With DD-RSH-CAM, we obtain for a substitutional Ge impurity at the Te site in ZnTe an emission width at 300 K (electron capture at charge -1) of 0.33 eV.
With RPBE//rev-vdW-DF2, we obtain for an adlayer of Cp on Al/Rh-terminated RhAl(110) (1.01 nm² cell) (remark: not checked against measurements; a forced packing, past saturation) a mean formation energy per adsorbate (5.9 per nm², against CH4(g) and H2(g)) of 8.39 eV.
With transition-state theory on HSE06-D3(BJ)//r²SCAN+rVV10, we obtain for the reaction H* + H* → H2(g) (recombinative desorption) at two top atoms that surface each other across a trough (Ga-H and As-H) on GaAs (110) surface, otherwise clean (cell cross-section 1.35 nm² parallel to the surface) (remark: r2SCAN+rVV10 missed its lab check on barriers) a log10 of the rate constant of crossing the barrier in s⁻¹ (400 °C) of 8.0, a log10 of the rate constant of crossing the barrier in s⁻¹ (550 °C) of 8.9 and a log10 of the rate constant of crossing the barrier in s⁻¹ (700 °C) of 9.6.
With r2SCAN, we obtain for Ti3Pd5 (space group P4/mmm) (r2SCAN structure) (remark: the lattice has imaginary phonons at 295 K in one or more functionals) a mean Fermi velocity of 4.08 ×10⁵ m/s.
With r2SCAN, we obtain for a Zn atom (bonded to 5 O; 3.21 Å from the defect) at an O vacancy holding two H (charge 0; as two H on metals; the missing O was bonded to 1 In and 3 Zn; nearest metals Zn at 1.9 Å, Zn at 2.1 Å, Zn at 2.2 Å, In at 2.3 Å and Zn at 3.0 Å) in amorphous oxide of In and Zn in the atomic ratio 1:3 (remark: such values missed their lab check; a learned potential made the glass) a quadrupole coupling C_Q of ⁶⁷Zn of 21.0 MHz and a field-gradient asymmetry η of 0.56.
Calculations on the reaction of SiH3N(CH3)2 with HCOOH to form SiH3OCHO and HN(CH3)2 in the gas phase with ωB97M-V//ωB97X-D3(BJ) (remark: this method missed its lab check on activation energies) yield an activation enthalpy at 298 K (from separated reactants, singlet path) of -29.5 kJ/mol.
With optB88-vdW//rev-vdW-DF2, we obtain for the reaction Ta(HI)N* → TaN* + HI* on N-terminated ε-TaN(10-11) (remark: this method puts whole depositions too far uphill) a reaction energy (each species adsorbed separately) of -0.33 eV.
With r²SCAN+rVV10//PBE0-D3(BJ), we obtain for the gas-phase reaction Al(CH3CH(CH2)CH3)Br2 → Al(CH3)Br2 + CH3CHCH2 (remark: the same calculation in ωB97M-V missed its lab check on main-group barriers) an activation enthalpy at 298 K (one step) of 127.8 kJ/mol.
With r²SCAN+rVV10, we obtain for polar orthorhombic (Pca21) HfO2 with Ca on 3.12% of the cation sites and compensating vacancies on 1.56% of the O sites ((111) film at -1% biaxial strain, one quasi-random Hf31CaO63 cell, uniform polarization reversal through the tetragonal structure) (remark: this method missed its lab check; real films switch at far lower fields) an intrinsic coercive field from the path's steepest slope (forward) of 15.1 MV/cm and an intrinsic coercive field from the path's steepest slope (backward) of 12.8 MV/cm.
Calculations on a wurtzite-type Al0.75Sc0.25N(0001) capacitor with Zr-terminated ZrN(111) electrodes at zero bias (rock-salt ZrN strained to fit a film 8 cation layers thick, ordered alloy with the less common cation in zigzag chains, sharp interfaces, single domain, polarized toward the interface in question) with r²SCAN+rVV10 (remark: not checked against measurements) yield an areal density of contacts from the film's Sc to the electrode's Zr of 8.4 per nm², a shortest length of contacts from the film's Sc to the electrode's Zr of 3.21 Å and a mean length of contacts from the film's Sc to the electrode's Zr of 3.23 Å.
Calculations on a pair of neutral Ga and Os atoms in vacuum (lowest electronic state found, relative to the separated-atom limit) with scalar-relativistic r²SCAN (remark: not checked against measurements; lacks spin-orbit coupling, which matters here) yield an interaction energy (1.6 Å apart) of 9.092 eV, an interaction energy (1.8 Å apart) of 1.586 eV, an interaction energy (2 Å apart) of -1.481 eV and an interaction energy (2.2 Å apart) of -2.722 eV.
Calculations on C out-diffusion at the Ir(111) surface (C areal density 1.7 nm⁻², from the energetically preferred site 2.15–4.3 Å below the surface to that in the top 2.15 Å) with r²SCAN+rVV10 on rescaled rev-vdW-DF2 geometries yield an overall barrier (without zero-point energy) of 2.36 eV.